First-principles data

formula, space group, system, measured, functional, remark, specific surface energy [J/m²]
Mg3 S1 Se2, Immm, (010) surface plane, -, r2SCAN+rVV10, -, 0.55
F3 Nb10 S16, P3m1, (0001) surface plane, -, r2SCAN+rVV10, -, 0.20
Tc2 Ti1 V2, I4/mmm, (215) surface plane, -, r2SCAN, -, 3.18
S8 Th1 W6, R-3, (11-20) surface plane, -, r2SCAN, -, 0.74
RhPd4Ga2Ge, Pbam, (110) surface, -, r2SCAN+rVV10, -, 1.57
K5 Pd7 Sc5 Te19, Pm, (001) surface plane, -, r2SCAN+rVV10, -, 0.31
Li1 Mg6 Ni1, I4/mmm, "(103) surface plane, treated as non-magnetic", -, r2SCAN, -, 0.89
magnesium hafnate (MgHfO3), R3c, (01-15) surface plane, -, r2SCAN, -, 1.90
Zr3TaN2, Cmcm, (201) surface, -, r2SCAN, -, 2.29
Bi2BeS4, P21/c, (10-1) surface, -, r2SCAN, -, 0.28
Ca4 Ga6 O14, R3m, (01-12) surface plane, -, r2SCAN, -, 1.13
K3LaF6, Ia-3, (110) surface, -, r2SCAN+rVV10, -, 0.45
Al1 Li1 Mg2 O4, Pmc2_1, (111) surface plane, -, r2SCAN, may be polar, 1.61
C1 N1 Zr6, P-31c, (11-22) surface plane, -, r2SCAN, -, 1.84
In8Ga16AsN23, Pm, (010) surface, -, r2SCAN, -, 1.31
Ag4 Cu1 In4 Li5 O20 Sc6, C2/m, (130) surface plane, -, r2SCAN, -, 1.24
As4 Ba2 Ga1 Ta1, I-4, (100) surface plane, -, r2SCAN, -, 0.43
Ge1 Li1 Si7 Y7, Pmmn, (001) surface plane, -, r2SCAN, -, 0.34
Ir1 Pt3 V2 W2, I-4m2, (116) surface plane, -, r2SCAN, -, 2.83
Al2 Rh1, Fm-3m, (110) surface plane, -, r2SCAN, -, 1.47
Gd2Sn2O7, Fd-3m, (111) surface, -, r2SCAN, may be polar, 1.66
magnesium aluminium oxide spinel, -, (100) surface plane, "MgAl2O4 (spinel, Fd-3m): mean surface energy = 1.8 J/m² (surface enthalpy, derived indirectly, oxide melt solution calorimetry)", r2SCAN, may be polar, 2.47
WPt3, Cm, (201) surface, -, r2SCAN, -, 2.46
As3 Ca2 Sr3, P6_3/mcm, (20-21) surface plane, -, r2SCAN, -, 0.67
C7 La1, C2/m, (001) surface plane, -, r2SCAN+D4, -, 0.22
B1 Co1 Ta1, Pnma, (111) surface plane, -, r2SCAN, -, 3.39
Co1 Fe3 Si4, R3, (21-31) surface plane, -, r2SCAN, -, 2.30
C1 Hf1 O2 Sc2, P6_3/mmc, (10-12) surface plane, -, LDA, -, 1.93
Be1 Mg1 Te2, I-42d, (103) surface plane, -, r2SCAN+rVV10, -, 0.61
K1 O2 Ti1, R-3m, (10-11) surface plane, -, r2SCAN, -, 0.62
B1 Ge3 Hf5, P6_3/mcm, (11-20) surface plane, -, PBEsol, -, 2.07
PaOBr3, C2/m, (10-1) surface, -, r2SCAN+rVV10, -, 0.13